First-principles data

| formula | system | theory | remark | specific resistance for spin-up electrons [fΩ m²] | RA_↓ [fΩ m²] |
|---|---|---|---|---|---|
| Co-decorated Σ17 (410)[001] symmetric tilt GB in face-centred cubic Cu | on Cu sites, solute coverage 3.79 atoms/nm² | r2SCAN + Landauer transport | this method missed its lab check on pure metals' clean boundaries; the functionals differ widely on the added resistance; what a magnetic solute adds depends strongly on the functional; may not be converged | 0.261 | 0.383 |